First-principles data

| Compound | Space group | Case | Functional | Result |
|---|---|---|---|---|
| ThCr2Si2-type Fe2ErGe2 | - | (100) surface plane, 5.9 Å film | PBEsol+DMFT | maximum dynamically screened moment of a d shell in the paramagnetic state 1.436 μ_B; largest unscreened (instantaneous) d-shell local moment 2.110 μ_B; effective mass enhancement 3.234 |
| W$_{2}$MoVTe$_{8}$ | Pmm2, orthorhombic | gallium substituting for tungsten (Ga$_\text{W}$) (site 1 of 2), 1 out of 4 | PBEsol+DMFT | maximum dynamically screened moment of a d shell in the paramagnetic state 1.286 μ_B; largest unscreened (instantaneous) d-shell local moment 2.200 μ_B |
| CuNiIrS$_{4}$ | Imma, orthorhombic | aluminum substituting for iridium (Al$_\text{Ir}$), 1 out of 4 | PBEsol+DMFT | maximum dynamically screened moment of a d shell in the paramagnetic state 0.128 μ_B; largest unscreened (instantaneous) d-shell local moment 1.127 μ_B |
| Cu2MnSiS4 | I-42m | neutral Si vacancy, 32-atom cell | PBEsol+DMFT | maximum dynamically screened moment of a d shell in the paramagnetic state 4.742 μ_B; largest unscreened (instantaneous) d-shell local moment 4.771 μ_B |
| OsAl | - | (110) film, about 11 Å thick, with Ru for the outermost Os | PBEsol+DMFT | maximum dynamically screened moment of a d shell in the paramagnetic state 0.190 μ_B; largest unscreened (instantaneous) d-shell local moment 1.460 μ_B; effective mass enhancement 1.135 |
| chalcopyrite ZnSnP2 | I-42d | Nb substituting for Sn, 1 in 8 | PBEsol+DMFT | maximum dynamically screened moment of a d shell in the paramagnetic state 0.890 μ_B; largest unscreened (instantaneous) d-shell local moment 1.819 μ_B |
| FeBi$_{2}$SnO$_{6}$(010) surface | P2$_{1}$/c, monoclinic | film thickness 12.0 Å | PBEsol+DMFT | maximum dynamically screened moment of a d shell in the paramagnetic state 3.849 μ_B; largest unscreened (instantaneous) d-shell local moment 3.871 μ_B |
| YNi$_{4}$In | F-43m, cubic | cobalt substituting for nickel (Co$_\text{Ni}$), 1 out of 16 | PBEsol+DMFT | maximum dynamically screened moment of a d shell in the paramagnetic state 0.589 μ_B; largest unscreened (instantaneous) d-shell local moment 1.534 μ_B |